Computed values

Al1 As3 Ga1 In2 Sb1 in Cm; PET-OMat-S (machine-learned potential); longitudinal speed of sound in a polycrystal: 4.216 km/s; transverse speed of sound in a polycrystal: 2.383 km/s; elastic Debye temperature: 259.5 K